Computed values

Compound	Space group	System	Theory	Result
Cd3BeS3Te	P3m1	-	HISS	theoretical lowest direct bandgap 1.011 eV; directionally averaged hole effective mass (harmonic mean) 0.330 m_e
Ba2SrNSb	P4/mmm	-	DFT (PBEsol)	lowest optical-branch frequency at the BZ center (negative for an imaginary mode) -70.55 cm-1
ordered LiMg0.5Hg0.5F3	R3	+3% uniaxial strain parallel to [0001]	M06-2X	theoretical lowest direct bandgap 8.657 eV
ScZn2SbS3O3	P1	-	r2SCAN meta-GGA	electron band mass 1.04 m_e
ordered Ba0.25Ca0.75Si2	R32	-	DFT (PBEsol)	cell volume per atom 21.9 Å^3/atom
Li2ZrO3	Cmmm	-	optB86b-vdW	cell volume per atom 10.8 Å^3/atom
Pt3Ag2Cu	P-3m1	-	MACE-MPA-0 (machine-learned potential)	cell volume per atom 15.6 Å^3/atom
CuAu-ordered CuInS2	-	-	DFT-LDA	lowest optical-branch frequency at the BZ center (negative for an imaginary mode) 67.12 cm-1